Simulation summary

Formula  Case  Functional  Remark  Result
a-InGaZnO (In:Ga:Zn = 1:3:2)  O atom (bonded to 1 Ga and 2 Zn; to 1 In, 1 Ga and 2 Zn without the defect; 3.80 Å from the defect) at an O vacancy holding one H (charge -1; as H on metal; the missing O was bonded to 2 In, 1 Ga and 1 Zn; nearest metals Ga at 2.1 Å, In at 2.2 Å, Zn at 2.2 Å, In at 2.4 Å and Zn at 3.2 Å)  r²SCAN  not checked against measurements; a learned potential made the glass; it may ionize in a larger cell; metals trap two of the electrons, and in HSE06 such forms are almost never as stable as charge +1; without the cell's charged background, about 0.2 eV higher per unit of positive charge; with the core hole its sign may differ  initial-state contribution to the O 1s binding energy shift from the average over O atoms in the defect-free film 0.02 eV; initial-state O 1s core-level binding energy shift relative to the same atom in the defect-free structure -0.13 eV
reaction Al(hfac)* → Al* + hfac* on Al/Cu-terminated θ-CuAl2(101)  hfac: hexafluoroacetylacetonate  harmonic transition-state theory on RPBE//rev-vdW-DF2  the surface itself rearranges; a much lower path may exist  log₁₀(k_−1/s⁻¹), reverse step, per site with θ = 1 for each reacting adsorbate, T = 300 °C 13.1